Computed values

[SOGGA] Cd5HgSe4Te2 (P3m1): single-crystal elastic constant C44 = 11.76 GPa, Poisson's ratio from the Hill-averaged bulk and shear moduli = 0.373, vL (polycrystal) = 3.291 km s⁻¹, transverse elastic wave velocity in the polycrystal = 1.480 km s⁻¹, Debye temperature from elastic constants = 160.0 K
[PET-OMat-S (machine-learned potential)] CuAl₃As₂S₂ (P4̄m2, tetragonal): single-crystal elastic constant C44 = 48.50 GPa, Poisson's ratio from the Hill-averaged bulk and shear moduli = 0.278, vL (polycrystal) = 5.874 km s⁻¹, transverse elastic wave velocity in the polycrystal = 3.259 km s⁻¹, Debye temperature from elastic constants = 391.7 K
[MACE-MPA-0 (machine-learned potential)] MnCu2TeO6 (R3): single-crystal elastic constant C44 = 12.62 GPa, Poisson's ratio from the Hill-averaged bulk and shear moduli = 0.437, vL (polycrystal) = 5.396 km s⁻¹, transverse elastic wave velocity in the polycrystal = 1.807 km s⁻¹, Debye temperature from elastic constants = 272.2 K
[PET-OMAD-S (machine-learned potential)] Nb8Al (I4/mmm): single-crystal elastic constant C44 = 28.84 GPa, Poisson's ratio from the Hill-averaged bulk and shear moduli = 0.429, vL (polycrystal) = 4.637 km s⁻¹, transverse elastic wave velocity in the polycrystal = 1.639 km s⁻¹, Debye temperature from elastic constants = 214.0 K